At the HSE06@PBE level, a two-dimensional (2D) nanosheet of WMoS2Te2 [Cm, #8] (number of layers: 2) shows a computed smallest direct gap of 1.635 eV.
At the GGA-PBEsol level, Mg2Cd2CaZnO6 [Cm, #8] (remark: doubtful) shows a ⟨ε∞⟩ of 4.273 and a long-wavelength index of refraction (isotropic average) of 2.067.
At the GGA-PBEsol level, a (010) slab of GaAl3S6 [Cm, #8] (film 3.6 angstroms in thickness) (remark: doubtful) shows a computed band gap of 1.62 eV.
According to rSCAN, chalcopyrite AgGaS2 [I-42d] (remark: doubtful: it includes the strain energy of another functional's geometry) has an E_f of -0.64 eV/atom. Experiment gives AgGaS2 (I-42d) a formation enthalpy of -302.8 kJ/mol, or -0.7846 eV/atom (298 K, EMF).